Computed values

When Ni at a substitutional site (Ni_C) in cubic diamond (C) (charge 0, spin 1, about C3v symmetry, nucleus: C with 4 C at 1.51 to 1.55 Å, 2.61 Å from the atom with the most spin, mean of 3 alike) is calculated with r2SCAN on HSE06 geometries (remark: in a test radical the isotropic part was over 25% off the all-electron value), the isotropic HFCC for ¹³C is 4.08 MHz and the anisotropic ¹³C HFC A_aniso (A∥ = A_iso + 2A_aniso) is 0.89 MHz.
When an interstitial Mo atom (Mo_i) in 4H-SiC (4H polytype, charge +2, spin 1, about Cs symmetry, nucleus: C with 4 Si at 1.85 to 2.04 Å and 1 Mo at 2.17 Å, 2.17 Å from the atom with the most spin, mean of 2 alike) is calculated with PBEsol on HSE06 geometries (remark: the ground state is unsure), the isotropic HFCC for ¹³C is 0.00 MHz, the anisotropic ¹³C HFC A_aniso (A∥ = A_iso + 2A_aniso) is 4.39 MHz and the spin-up minus spin-down electron count in the atom's Voronoi cell is 0.108 electrons.